First-principles data

HSE06 hybrid DFT predicts that Mg on Ga's site next to interstitial H in zinc-blende GaP (F-43m) (charge -1, spin 1/2, about Cs symmetry, nucleus: P with 1 H at 1.55 Å, 3 Ga at 2.34 to 2.49 Å and 1 Mg at 2.49 Å, 2.49 Å from the atom with the most spin) (remark: this charge is never the stable one) has a net spin on the atom (in its Voronoi cell) of 0.150 electrons, a net s spin on the atom (in its PAW sphere) of 0.023 electrons, a net p spin on the atom (in its PAW sphere) of 0.010 electrons and a net d spin on the atom (in its PAW sphere) of 0.039 electrons. DD-PBE0 on HSE06 geometries predicts that a Sr–Cu defect pair (Sr<sub>Hf</sub>–Cu<sub>i</sub>) in monoclinic HfO<sub>2</sub> (P2<sub>1</sub>/c) (charge +2, spin 1/2, about C1 symmetry, nucleus: Hf with 7 O at 2.02 to 2.29 Å, 3.93 Å from the atom with the most spin) has a net spin on the atom (in its Voronoi cell) of 0.006 electrons. DD-PBE0 on HSE06 geometries predicts that Al on Si's site next to F on C's site in 4H-SiC (P63mc) (4H polytype, charge +1, spin 1/2, on the hexagonal site of Si and the quasi-cubic site of C, about Cs symmetry, nucleus: Si with 3 C at 1.83 to 1.85 Å, with the most spin, mean of 2 alike) (remark: this charge is never the stable one) has a net spin on the atom (in its Voronoi cell) of 0.233 electrons. PBEsol on HSE06 geometries predicts that a Bi–C defect pair (Bi<sub>Si</sub>–C<sub>Si</sub>) in c-Si (charge 0, spin 1/2, about C3v symmetry, nucleus: Si with 4 Si at 2.33 to 2.36 Å, 6.46 Å from the atom with the most spin, mean of 3 alike) has a net spin on the atom (in its Voronoi cell) of 0.015 electrons. DD-PBE0 on HSE06 geometries gives a La–La defect pair (La<sub>Zr</sub>–La<sub>Zr</sub>) in zircon-type ZrSiO<sub>4</sub> (charge +2, spin 2, about C2 symmetry, nucleus: Si with 4 O at 1.60 to 1.65 Å, 1.65 Å from the atom with the most spin, mean of 2 alike) (remark: the defect's images may have set the spin's place) a net spin on the atom (in its Voronoi cell) of -0.010 electrons. HSE06 hybrid DFT predicts that Pt on the Ga site (Pt<sub>Ga</sub>) in ZB GaAs (charge -2, spin 1/2, about Cs symmetry, nucleus: Ga with 4 As at 2.42 to 2.47 Å, 3.89 Å from the atom with the most spin) has a net spin on the atom (in its Voronoi cell) of 0.019 electrons, a net s spin on the atom (in its PAW sphere) of 0.007 electrons, a net p spin on the atom (in its PAW sphere) of 0.008 electrons and a net d spin on the atom (in its PAW sphere) of 0.002 electrons. DD-PBE0 on HSE06 geometries predicts that a Si–C defect pair (Si<sub>C</sub>–C<sub>i</sub>) in diamond (C) (charge +1, spin 1/2, about Cs symmetry, nucleus: Si with 4 C at 1.74 to 1.78 Å, part of the defect, 2.33 Å from the atom with the most spin) has a net spin on the atom (in its Voronoi cell) of 0.031 electrons. r2SCAN on HSE06 geometries gives a Sc–Si defect pair (Sc<sub>Hf</sub>–Si<sub>Hf</sub>) in ZrHfO<sub>4</sub> (Pc) (polar orthorhombic phase, Hf and Zr in alternate (001) planes, charge 0, spin 1/2, about C1 symmetry, nucleus: Hf with 7 O at 2.10 to 2.23 Å, 3.63 Å from the atom with the most spin) (remark: a lower, rearranged state exists) a net spin on the atom (in its Voronoi cell) of -0.001 electrons. r2SCAN on HSE06 geometries predicts that a N–Zn defect pair (N<sub>O</sub>–Zn<sub>Sn</sub>) in rutile SnO<sub>2</sub> (P4<sub>2</sub>/mnm) (charge 0, spin 1/2, about C1 symmetry, nucleus: Sn with 5 O at 2.02 to 2.11 Å and 1 N at 2.16 Å, 2.16 Å from the atom with the most spin) has a net spin on the atom (in its Voronoi cell) of -0.005 electrons. PBEsol on HSE06 geometries gives a C–Ca defect pair (C<sub>O</sub>–Ca<sub>Zr</sub>) in monoclinic ZrO<sub>2</sub> (charge -1, spin 1/2, on the O site with 3 Zr at a mean 2.09 Å, about C1 symmetry, nucleus: Zr with 6 O at 2.05 to 2.31 Å and 1 C at 2.25 Å, 2.25 Å from the atom with the most spin) a net spin on the atom (in its Voronoi cell) of 0.027 electrons. HSE06 hybrid DFT gives S on O's site next to a vacancy of Si in α-quartz SiO2 (P3221) (charge +1, spin 1/2, about C1 symmetry, nucleus: Si with 4 O at 1.59 to 1.66 Å, 2.91 Å from the atom with the most spin) (remark: this charge is never the stable one) a net spin on the atom (in its Voronoi cell) of 0.002 electrons, a net s spin on the atom (in its PAW sphere) of 0.001 electrons and a net p spin on the atom (in its PAW sphere) of 0.001 electrons. HSE06 hybrid DFT predicts that C on Si's site next to Ti on Si's site in beta-Si3N4 (P63/m) (charge -1, spin 1/2, about Cs symmetry, nucleus: Ti with 5 N at 1.93 to 2.42 Å, part of the defect and with the most spin) has a net spin on the atom (in its Voronoi cell) of 0.870 electrons, a net s spin on the atom (in its PAW sphere) of 0.007 electrons, a net p spin on the atom (in its PAW sphere) of 0.007 electrons and a net d spin on the atom (in its PAW sphere) of 0.823 electrons.